Calculated properties

## Ca2VN3 (space group C2/c, #15)
r2SCAN results
DOS effective mass m_d* of the conduction band: 4.7 m₀
effective density of states in the conduction band at room temperature: 2.5e+20 cm^-3
energy separation to the next conduction band: 0.00 eV
hole effective mass m_p*: 1.5 m₀
hole DOS effective mass: 2.4 m₀
valence-band effective DOS at room temperature: 9.5e+19 cm^-3

## Sc(SO4)Cl (space group P4/nmm, #129)
r2SCAN results
DOS effective mass m_d* of the conduction band: 4.1 m₀
effective density of states in the conduction band at room temperature: 2e+20 cm^-3
energy separation to the next conduction band: 0.00 eV
hole effective mass m_p*: 6.4 m₀
hole DOS effective mass: 13 m₀
valence-band effective DOS at room temperature: 1.2e+21 cm^-3

## AgGaMo2O8 (space group P-3m1, #164)
r2SCAN results
DOS effective mass m_d* of the conduction band: 8.4 m₀
effective density of states in the conduction band at room temperature: 6.1e+20 cm^-3
energy separation to the next conduction band: 0.07 eV
hole effective mass m_p*: 23 m₀
hole DOS effective mass: 34 m₀
valence-band effective DOS at room temperature: 5e+21 cm^-3

## Pb2PoI2 (space group R-3m)
r²SCAN+rVV10 results
DOS effective mass m_d* of the conduction band: 0.33 m₀
effective density of states in the conduction band at room temperature: 4.8e+18 cm^-3
energy separation to the next conduction band: 0.77 eV
hole effective mass m_p*: 0.67 m₀
hole DOS effective mass: 0.65 m₀
valence-band effective DOS at room temperature: 1.3e+19 cm^-3